First-principles data

| formula | space group | method | theoretical Eg [eV] |
|---|---|---|---|
| Sr2GeO4 | P21/c | GW (G0W0@r2SCAN) | 6.50 |
| RbNa2PuF6 | R3 | HSE06 | 3.76 |
| NaCu3TiTe4 | P-43m | HSE06 | 1.94 |
| Na3Sr3Bi2P | P-62m | HSE06 | 1.14 |
| Rb2Li2SiO4 | P-1 | GW (G0W0@r2SCAN) | 7.22 |
| EuHAt | P4/nmm | HSE06 | 2.41 |
| BaNiPdO4 | Imma | HSE06 | 1.94 |
| Rb2AcPuS4 | P2/m | HSE06 | 2.43 |
| YMn4S8 | R-3m | HSE06 | 0.00 |
| ScNbRuRh | F-43m | r²SCAN | 0.00 |
| Pd8PtTe2 | C2/m | r²SCAN | 0.00 |
| C13H16ClN3O2S | P-1 | HSE06 | 4.16 |